{"formula": "Y4CI5", "sg": "C2/m", "xc": "r²SCAN+rVV10", "minimum principal-axis plasma energy ħω_p,min [eV]": 0.44, "solar absorptance αs (flat surface) [%]": 73, "−ε1/ε2 at 633 nm": 0.00, "633 nm reflectivity [%]": 27, "T_vis (daylight, 10 nm thick film) [%]": 66, "reflectance contrast between polarisations at 633 nm [points]": 12}